First-principles data

Calculations on the reaction OH(surface) + HBr(g) → Br(surface) + H2O(g) on rearranged variant of OH/a-InGaZnO₄ after 3.4 Br-for-OH substitutions per nm² (lateral cell area of 1.16 nm²) with RPBE//r2SCAN+rVV10 (remark: not checked against measurements; a rebuilt layer, which a real surface needn't reach; one patch of a glass that a learned potential made) yield a mean ΔE_rxn from zero up to this coverage of -0.75 eV and an avg. reaction energy, initial coverage 1.7 nm⁻², final coverage as stated of -0.64 eV. With HSE06, we obtain for Liᵢ in alpha-quartz SiO₂ [P3₂21, #154] (charge 0, spin 1/2, about C1 symmetry, nucleus: O with 2 Si at 1.61 to 1.75 Å and 1 Li at 1.86 Å, 1.75 Å from the atom with the most spin) (remark: this charge is never the stable one; its structure isn't quite that of the measured centre) an oxygen-17 hyperfine interaction tensor eigenvalue closest to zero of -10.5 MHz, a ¹⁷O principal hyperfine coupling constant (middle by magnitude) of -10.8 MHz, a largest-magnitude principal value of the ¹⁷O hyperfine tensor of -13.7 MHz and a core correction A1c to the ¹⁷O Fermi-contact hyperfine coupling of 0.25 MHz.